crystal	space group	case	method	result
tetragonal ZrNbSi2As2	No. 99	-	LDA	D(E) averaged from about 0.4 eV below to about 0.4 eV above E_F 0.285 states/eV per atom
tetragonal BaIrSnGe	No. 129	(100) surface, 10.5 Å film	r²SCAN	D(E) averaged from about 0.2 eV below to about 0.2 eV above E_F 0.422 states/eV per atom
rhombohedral Pt2PdGe4	No. 166	-	AM05	D(E) averaged from about 0.2 eV below to about 0.2 eV above E_F 0.341 states/eV per atom
cubic YAgCuIn	No. 216	neutral point defect Cu_Ag, 32-atom cell	LDA	D(E) averaged from about 0.4 eV below to about 0.4 eV above E_F 0.378 states/eV per atom